DFT results

With vdW-DF-C09, we obtain for CrBr3 (No. 148) (-1.5% biaxial (0001) strain at constant perpendicular cell length) (remark: doubtful) a mean electron mass of 1.65 electron masses.
With r²SCAN, we obtain for TiS (P-6m2) (remark: doubtful: it includes the strain energy of another functional's geometry) an energy relative to the R-3m structure of -158.6 meV/atom.
Calculations on NiSb2O6 (No. 162) (cell parameters taken from NiAs2O6) with GGA-PBEsol yield a net moment of 0.22 μB per atom.
With LAK, we obtain for SnRbCsClI5 (No. 44) a computed smallest direct gap of 0.803 eV.
Calculations on MoIrK2O6 (No. 123) with vdW-DF-cx yield a net moment of 0.06 μB per atom.
Calculations on TaKO2S (No. 123) (at 15 GPa) with GGA-PBE yield a change in volume of -8.744 %.
Calculations on RbCs3Cl4 (No. 65) with GGA-PBE yield a volume of 35.9 Å³ per atom.
Calculations on YScO3 (No. 161) with PW91 yield a computed smallest direct gap of 4.550 eV.